Computed values

With rev-vdW-DF2, we obtain for the reaction SiCl* → Cl* + Si* on Si-terminated TaSi2(10-12) (remark: DFT didn't follow the whole path) a breaking Si-Cl bond distance at the TS of 2.25 Å, a magnitude of the TS imaginary frequency with the slab atoms held fixed of 31 cm-1, a q_Bader(ads) at the TS of -0.48 e and a ΔZPE‡ (forward) of -0.02 eV.